Within r²SCAN, the [001] symmetric tilt Σ13(320) boundary of fcc Cu is found to have a nearest-neighbor Cu-Cu distance (shortest) of 2.27 angstrom.